{"compound": "wurtzite AlN", "system": "hydrogen–hydrogen complex (H_i–H_i), charge 0, C3v symmetry, local vibrational mode: the 2nd highest of 3, a rattling of H2 mixed with its rotation, which is far from harmonic, 2-fold degenerate", "method": "PBEsol at r2SCAN's lattice", "harmonic vibrational frequency [cm-1]": 1303}
{"compound": "diamond cubic Si", "space_group": "No. 227", "system": "nitrogen–gold complex (N_Si–Au_Si), charge -1, Cs symmetry, local vibrational mode: the highest of 2", "method": "r2SCAN meta-GGA", "harmonic vibrational frequency [cm-1]": 658, "harmonic frequency calculated in the 64-atom host supercell with one k-point [cm-1]": 644, "harmonic vibrational frequency with the defect's ¹⁴N replaced by ¹⁵N [cm-1]": 641}
{"compound": "MgO", "space_group": "Fm-3m", "system": "B on Mg's site next to Ti on Mg's site, charge +2, C1 but nearly Cs symmetry, local vibrational mode: the 2nd highest of 4", "method": "r2SCAN meta-GGA", "remark": "its lab check passed, but had no case like this", "harmonic vibrational frequency [cm-1]": 1146, "ω_harm (defect B: ¹¹B → ¹⁰B) [cm-1]": 1188, "harmonic frequency ω with an O atom 1.41 Å away from the defect's B labeled as ¹⁸O instead of ¹⁶O [cm-1]": 1138}
{"compound": "β-Si3N4(0001) with 6.0 NH2 and 6.0 NH per nm²", "system": "band of the antisymmetric N-H stretch of weakly hydrogen-bonded NH2 bonded to Si (3 modes per cell) at the reacting site after the step N-H* + SiMe3(NMe2) → N-SiMe2(NMe2)* + CH4, 1.5 nm² cell", "method": "rev-vdW-DF2", "remark": "such values missed their lab check in r2SCAN+rVV10; the product may have lower forms", "harmonic vibrational frequency (intensity-weighted average) [cm-1]": 3497}
{"compound": "SiO2 (amorphous, dried, strained and exposed Si sites, 1.4 free OH/nm²)", "system": "band of the antisymmetric C-H stretch of CH3 bonded to Si (6 modes per cell) at the reacting site after the step O-H* + SiMe3(NMe2) → O-SiMe3* + HNMe2, 1.5 nm² cell", "method": "rev-vdW-DF2", "remark": "such values missed their lab check in r2SCAN+rVV10; one small patch, and a learned potential made the glass; the product may have lower forms", "harmonic vibrational frequency (intensity-weighted average) [cm-1]": 3014}
{"compound": "gaseous RuCl(OH)⁻", "system": "quartet, anion of: chloro(hydroxo)ruthenium", "method": "ωB97X-D3(BJ)", "vibrational wavenumber in the harmonic approximation (mode 1 out of 6, lowest first) [cm-1]": 100, "vibrational wavenumber in the harmonic approximation (mode 2 out of 6, lowest first) [cm-1]": 115, "vibrational wavenumber in the harmonic approximation (mode 3 out of 6, lowest first) [cm-1]": 314, "vibrational wavenumber in the harmonic approximation (mode 4 out of 6, lowest first) [cm-1]": 528, "vibrational wavenumber in the harmonic approximation (mode 5 out of 6, lowest first) [cm-1]": 538, "vibrational wavenumber in the harmonic approximation (mode 6 out of 6, lowest first) [cm-1]": 3903}
{"compound": "α-Al2O3", "space_group": "R-3c", "system": "Ge on Al's site next to interstitial H, charge -1, C3 symmetry, local vibrational mode: the highest of 2, mainly a stretch of Ge-H", "method": "r2SCAN meta-GGA", "remark": "rough, as the stretch pulls hard on its neighbours", "harmonic vibrational frequency [cm-1]": 2570, "harmonic vibrational frequency of the deuterated defect (H → D) [cm-1]": 1829}
{"compound": "4H-SiC", "system": "fluorine–silicon complex (F_i–Si_C), 4H polytype, charge +1, Cs symmetry, local vibrational mode: the highest of 2, in a phonon gap", "method": "RPBE at r2SCAN's lattice", "remark": "its lab check passed, but had no case like this", "harmonic vibrational frequency [cm-1]": 697}
{"compound": "gaseous TaFCl2", "system": "name: dichlorofluorotantalum", "method": "ωB97X-D3(BJ)", "remark": "a ground state's spin is unsure", "vibrational wavenumber in the harmonic approximation (mode 1 out of 6, lowest first) [cm-1]": 89, "vibrational wavenumber in the harmonic approximation (mode 2 out of 6, lowest first) [cm-1]": 108, "vibrational wavenumber in the harmonic approximation (mode 3 out of 6, lowest first) [cm-1]": 123, "vibrational wavenumber in the harmonic approximation (mode 4 out of 6, lowest first) [cm-1]": 394, "vibrational wavenumber in the harmonic approximation (mode 5 out of 6, lowest first) [cm-1]": 419, "vibrational wavenumber in the harmonic approximation (mode 6 out of 6, lowest first) [cm-1]": 708}
{"compound": "monoclinic HfO2", "system": "strontium–carbon complex (Sr_Hf–C_O), charge +4, at a 3-fold site of O, C1 symmetry, local vibrational mode: the highest of 4, mainly a stretch of O-C", "method": "HSE06 at r2SCAN's lattice", "remark": "its lab check passed, but had no case like this", "harmonic vibrational frequency [cm-1]": 1542}
{"compound": "monoclinic ZrO2", "space_group": "No. 14", "system": "carbon interstitial, charge +4, C1 symmetry, local vibrational mode: the 3rd highest of 4, mostly of atoms other than the defect's C", "method": "PBEsol at r2SCAN's lattice", "remark": "its lab check passed, but had no case like this; the structure may be metastable in r2SCAN", "harmonic vibrational frequency [cm-1]": 1067}
{"compound": "gaseous ZnF2", "system": "name: zinc difluoride", "method": "ωB97X-D3(BJ)", "vibrational wavenumber in the harmonic approximation (mode 1 out of 4, lowest first) [cm-1]": 163, "vibrational wavenumber in the harmonic approximation (mode 2 out of 4, lowest first) [cm-1]": 166, "vibrational wavenumber in the harmonic approximation (mode 3 out of 4, lowest first) [cm-1]": 602, "vibrational wavenumber in the harmonic approximation (mode 4 out of 4, lowest first) [cm-1]": 762}
{"compound": "hydroxylated β-Ga2O3(010) (5.8 terminal OH/nm², 5.8 bridging OH/nm²)", "system": "band of the bend of OH bonded to two Ga (the 6th highest in wavenumber of 6 such; 2 modes per cell), 1.4 nm² cell", "method": "DFT (PBEsol)", "remark": "such values missed their lab check in r2SCAN+rVV10", "harmonic vibrational frequency (intensity-weighted average) [cm-1]": 817}
{"compound": "indium gallium zinc oxide InGaZnO4", "space_group": "No. 10", "system": "nitrogen-on-oxygen substitution, Ga and Zn ordered in rows, charge +4, C1 symmetry, local vibrational mode: the 3rd highest of 3 found about its light atoms, mostly of atoms other than the defect's N", "method": "r2SCAN meta-GGA", "remark": "its lab check passed, but had no case like this; further local modes may be missing", "harmonic vibrational frequency [cm-1]": 753, "harmonic vibrational frequency with the defect's ¹⁴N replaced by ¹⁵N [cm-1]": 751}
{"compound": "zincblende SiGe", "space_group": "No. 216", "system": "boron-on-germanium substitution, an ordered alloy, charge -1, Td symmetry, local vibrational mode: the 2nd highest of 2, 3-fold degenerate, in a phonon gap", "method": "PBEsol at r2SCAN's lattice", "remark": "its lab check passed, but had no case like this", "harmonic frequency calculated in the 64-atom host supercell with one k-point [cm-1]": 281}
{"compound": "Ge-I", "system": "hydrogen–silicon complex (H_i–Si_Ge), at the measured lattice, charge -1, C3v symmetry, local vibrational mode: the 2nd highest of 3, a bend or wag of H across its bond to Si, 2-fold degenerate", "method": "HSE06 hybrid DFT", "remark": "the cell may be too small", "harmonic frequency calculated in the 64-atom host supercell with one k-point [cm-1]": 864}
{"compound": "bixbyite In2O3", "space_group": "Ia-3", "system": "interstitial O, charge +1, C1 symmetry, local vibrational mode: the only one, mainly a stretch of O-O", "method": "PBEsol at r2SCAN's lattice", "remark": "its lab check passed, but had no case like this", "harmonic vibrational frequency [cm-1]": 1000}
{"compound": "gaseous IrCl2⁺", "system": "quintet, cation of: iridium dichloride", "method": "ωB97X-D3(BJ)", "vibrational wavenumber in the harmonic approximation (mode 1 out of 4, lowest first) [cm-1]": 26, "vibrational wavenumber in the harmonic approximation (mode 2 out of 4, lowest first) [cm-1]": 27, "vibrational wavenumber in the harmonic approximation (mode 3 out of 4, lowest first) [cm-1]": 457, "vibrational wavenumber in the harmonic approximation (mode 4 out of 4, lowest first) [cm-1]": 486}
{"compound": "cubic Y2O3", "system": "vacancy–silicon complex (V_Y–Si_Y), charge -2, C1 symmetry, local vibrational mode: the 2nd highest of 4, mainly a stretch of O-Si", "method": "PBEsol at r2SCAN's lattice", "remark": "its lab check passed, but had no case like this", "harmonic vibrational frequency [cm-1]": 743}
{"compound": "gaseous TeCl2⁺", "system": "doublet, cation of: tellurium dichloride", "method": "ωB97X-D3(BJ)", "vibrational wavenumber in the harmonic approximation (mode 1 out of 3, lowest first) [cm-1]": 152, "vibrational wavenumber in the harmonic approximation (mode 2 out of 3, lowest first) [cm-1]": 451, "vibrational wavenumber in the harmonic approximation (mode 3 out of 3, lowest first) [cm-1]": 462}
{"compound": "gaseous MoOI2⁺", "system": "doublet, cation of: diiodooxomolybdenum", "method": "ωB97X-D3(BJ)", "vibrational wavenumber in the harmonic approximation (mode 1 out of 6, lowest first) [cm-1]": 54, "vibrational wavenumber in the harmonic approximation (mode 2 out of 6, lowest first) [cm-1]": 139, "vibrational wavenumber in the harmonic approximation (mode 3 out of 6, lowest first) [cm-1]": 209, "vibrational wavenumber in the harmonic approximation (mode 4 out of 6, lowest first) [cm-1]": 269, "vibrational wavenumber in the harmonic approximation (mode 5 out of 6, lowest first) [cm-1]": 350, "vibrational wavenumber in the harmonic approximation (mode 6 out of 6, lowest first) [cm-1]": 1148}
{"compound": "gaseous GeHBr⁺", "system": "doublet, cation of: bromogermylene", "method": "ωB97X-D3(BJ)", "vibrational wavenumber in the harmonic approximation (mode 1 out of 3, lowest first) [cm-1]": 375, "vibrational wavenumber in the harmonic approximation (mode 2 out of 3, lowest first) [cm-1]": 563, "vibrational wavenumber in the harmonic approximation (mode 3 out of 3, lowest first) [cm-1]": 1945}
{"compound": "gaseous La(NH2)", "system": "name: amidolanthanum", "method": "ωB97X-D3(BJ)", "vibrational wavenumber in the harmonic approximation (mode 1 out of 6, lowest first) [cm-1]": 287, "vibrational wavenumber in the harmonic approximation (mode 2 out of 6, lowest first) [cm-1]": 456, "vibrational wavenumber in the harmonic approximation (mode 3 out of 6, lowest first) [cm-1]": 548, "vibrational wavenumber in the harmonic approximation (mode 4 out of 6, lowest first) [cm-1]": 1522, "vibrational wavenumber in the harmonic approximation (mode 5 out of 6, lowest first) [cm-1]": 3532, "vibrational wavenumber in the harmonic approximation (mode 6 out of 6, lowest first) [cm-1]": 3625}
{"compound": "gaseous InI3", "system": "name: indium triiodide", "method": "ωB97X-D3(BJ)", "vibrational wavenumber in the harmonic approximation (mode 1 out of 6, lowest first) [cm-1]": 46, "vibrational wavenumber in the harmonic approximation (mode 2 out of 6, lowest first) [cm-1]": 49, "vibrational wavenumber in the harmonic approximation (mode 3 out of 6, lowest first) [cm-1]": 70, "vibrational wavenumber in the harmonic approximation (mode 4 out of 6, lowest first) [cm-1]": 167, "vibrational wavenumber in the harmonic approximation (mode 5 out of 6, lowest first) [cm-1]": 256, "vibrational wavenumber in the harmonic approximation (mode 6 out of 6, lowest first) [cm-1]": 257}
{"compound": "CuAu-I ordered InGaAs2", "space_group": "P-4m2", "system": "O on As's site, In and Ga in alternate (001) planes (the real alloy is mostly random), charge +1, Cs symmetry, local vibrational mode: the 2nd highest of 2", "method": "r2SCAN meta-GGA", "harmonic vibrational frequency [cm-1]": 387, "harmonic frequency calculated in the 64-atom host supercell with one k-point [cm-1]": 389, "ω_harm (¹⁶O→¹⁸O at defect O) [cm-1]": 366}
{"compound": "gaseous OsO2⁺", "system": "doublet, cation of: osmium dioxide", "method": "ωB97X-D3(BJ)", "vibrational wavenumber in the harmonic approximation (mode 1 out of 3, lowest first) [cm-1]": 263, "vibrational wavenumber in the harmonic approximation (mode 2 out of 3, lowest first) [cm-1]": 1020, "vibrational wavenumber in the harmonic approximation (mode 3 out of 3, lowest first) [cm-1]": 1137}
{"compound": "wurtzite ZnO", "system": "vacancy–nitrogen complex (V_O–N_O), charge -1, Cs symmetry, local vibrational mode: the highest of 3", "method": "RPBE at r2SCAN's lattice", "remark": "its lab check passed, but had no case like this", "harmonic vibrational frequency [cm-1]": 629}
{"compound": "hafnium zirconium oxide HfZrO4", "space_group": "No. 7", "system": "nitrogen–carbon complex (N_O–C_O), polar orthorhombic phase, Hf and Zr in alternate (001) planes, charge +1, at a 4-fold site of O, C1 symmetry, local vibrational mode: the only one, mainly a stretch of N-C", "method": "RPBE at r2SCAN's lattice", "remark": "its lab check passed, but had no case like this", "harmonic vibrational frequency [cm-1]": 1350}
{"compound": "gaseous AlFCl⁻", "system": "singlet, anion of: chlorofluoroaluminium", "method": "ωB97X-D3(BJ)", "vibrational wavenumber in the harmonic approximation (mode 1 out of 3, lowest first) [cm-1]": 194, "vibrational wavenumber in the harmonic approximation (mode 2 out of 3, lowest first) [cm-1]": 338, "vibrational wavenumber in the harmonic approximation (mode 3 out of 3, lowest first) [cm-1]": 666}
{"compound": "gaseous ZrCl(OH)⁺", "system": "doublet, cation of: chloro(hydroxo)zirconium", "method": "ωB97X-D3(BJ)", "vibrational wavenumber in the harmonic approximation (mode 1 out of 6, lowest first) [cm-1]": 121, "vibrational wavenumber in the harmonic approximation (mode 2 out of 6, lowest first) [cm-1]": 449, "vibrational wavenumber in the harmonic approximation (mode 3 out of 6, lowest first) [cm-1]": 460, "vibrational wavenumber in the harmonic approximation (mode 4 out of 6, lowest first) [cm-1]": 475, "vibrational wavenumber in the harmonic approximation (mode 5 out of 6, lowest first) [cm-1]": 818, "vibrational wavenumber in the harmonic approximation (mode 6 out of 6, lowest first) [cm-1]": 3876}
{"compound": "hafnon (HfSiO4)", "system": "nitrogen-on-oxygen substitution, charge -1, Cs symmetry, local vibrational mode: the highest of 2, mainly a stretch of Si-N", "method": "HSE06 at r2SCAN's lattice", "remark": "its lab check passed, but had no case like this; may lie within the host's longitudinal optical band", "harmonic vibrational frequency [cm-1]": 1140}
{"compound": "cubic GaAs", "system": "oxygen interstitial, charge 0, C1 symmetry, local vibrational mode: the highest of 2, an asymmetric As-O-Ga stretch", "method": "RPBE at r2SCAN's lattice", "harmonic frequency calculated in the 64-atom host supercell with one k-point [cm-1]": 768}